Computed values

[r2SCAN with spin-orbit coupling] trigonal Hg₃PCl₃ [P3̄m1]: spin splitting at the valence edge in r2SCAN = 0.000 meV, Rashba coefficient of the valence edge in r2SCAN = 0.00 eV Å, spin splitting at the conduction edge in r2SCAN = 0.000 meV, Rashba coefficient of the conduction edge in r2SCAN = 0.00 eV Å, valley splitting of the valence edge in r2SCAN = 0.000 meV
[r2SCAN with spin-orbit coupling] rhombohedral Bi₂CdHfO₆ [R3]: spin splitting at the valence edge in r2SCAN = 15 meV, spin splitting at the conduction edge in r2SCAN = 280 meV, Rashba coefficient of the conduction edge in r2SCAN = 1.06 eV Å, share of the conduction edge's spins on one axis in r2SCAN = 94 %, overall share of the conduction edge's spins on one axis in r2SCAN = 85 %
[r2SCAN with spin-orbit coupling] tetragonal Bi₂OS₂ [P4/nmm]: spin splitting at the valence edge in r2SCAN = 0.000 meV, Rashba coefficient of the valence edge in r2SCAN = 0.00 eV Å, spin splitting at the conduction edge in r2SCAN = 0.000 meV, Rashba coefficient of the conduction edge in r2SCAN = 0.00 eV Å, valley splitting of the valence edge in r2SCAN = 0.000 meV
[r2SCAN with spin-orbit coupling] In2TeSe2 [Cc]: spin splitting at the valence edge in r2SCAN = 2 meV, Rashba coefficient of the valence edge in r2SCAN = 0.13 eV Å, share of the valence edge's spins on one axis in r2SCAN = 94 %, overall share of the valence edge's spins on one axis in r2SCAN = 94 %, spin splitting at the conduction edge in r2SCAN = 3 meV
[r2SCAN with spin-orbit coupling] orthorhombic Ga₃AsS₃ [Pmn2₁]: spin splitting at the valence edge in r2SCAN = 2 meV, Rashba coefficient of the valence edge in r2SCAN = 0.21 eV Å, share of the valence edge's spins on one axis in r2SCAN = 100 %, overall share of the valence edge's spins on one axis in r2SCAN = 100 %, spin splitting at the conduction edge in r2SCAN = 0.000 meV
[r2SCAN with spin-orbit coupling] orthorhombic Sr₂CdAs₂ [Pmmn]: spin splitting at the valence edge in r2SCAN = 0.000 meV, Rashba coefficient of the valence edge in r2SCAN = 0.00 eV Å, spin splitting at the conduction edge in r2SCAN = 0.000 meV, Rashba coefficient of the conduction edge in r2SCAN = 0.00 eV Å, valley splitting of the valence edge in r2SCAN = 0.000 meV
[r2SCAN with spin-orbit coupling] monoclinic sodium bichromate [C2/m]: spin splitting at the valence edge in r2SCAN = 0.000 meV, Rashba coefficient of the valence edge in r2SCAN = 0.00 eV Å, spin splitting at the conduction edge in r2SCAN = 0.000 meV, Rashba coefficient of the conduction edge in r2SCAN = 0.00 eV Å, valley splitting of the valence edge in r2SCAN = 0.000 meV
[r2SCAN with spin-orbit coupling] tetragonal Tl₂HgBr₄ [P4/mmm]: spin splitting at the valence edge in r2SCAN = 0.000 meV, Rashba coefficient of the valence edge in r2SCAN = 0.00 eV Å, spin splitting at the conduction edge in r2SCAN = 0.000 meV, Rashba coefficient of the conduction edge in r2SCAN = 0.00 eV Å, valley splitting of the valence edge in r2SCAN = 0.000 meV
[r2SCAN with spin-orbit coupling] orthorhombic K₂AuBi [Cmcm]: spin splitting at the valence edge in r2SCAN = 0.000 meV, Rashba coefficient of the valence edge in r2SCAN = 0.00 eV Å, spin splitting at the conduction edge in r2SCAN = 0.000 meV, Rashba coefficient of the conduction edge in r2SCAN = 0.00 eV Å, valley splitting of the valence edge in r2SCAN = 0.000 meV
[r2SCAN with spin-orbit coupling] tetragonal LiInPo₂ [I4̄2d]: spin splitting at the valence edge in r2SCAN = 1 meV, Rashba coefficient of the valence edge in r2SCAN = 0.17 eV Å, share of the valence edge's spins on one axis in r2SCAN = 50 %, overall share of the valence edge's spins on one axis in r2SCAN = 48 %, spin splitting at the conduction edge in r2SCAN = 31 meV
[r2SCAN with spin-orbit coupling] rhombohedral silver bismuth sulfide [R3̄m]: spin splitting at the valence edge in r2SCAN = 0.000 meV, Rashba coefficient of the valence edge in r2SCAN = 0.00 eV Å, spin splitting at the conduction edge in r2SCAN = 0.000 meV, Rashba coefficient of the conduction edge in r2SCAN = 0.00 eV Å, valley splitting of the valence edge in r2SCAN = 0.000 meV
[r2SCAN with spin-orbit coupling] Bi2InSe4I [R3m]: spin splitting at the valence edge in r2SCAN = 110 meV, spin splitting at the conduction edge in r2SCAN = 371 meV, Rashba coefficient of the conduction edge in r2SCAN = 2.59 eV Å, share of the conduction edge's spins on one axis in r2SCAN = 50 %, overall share of the conduction edge's spins on one axis in r2SCAN = 50 %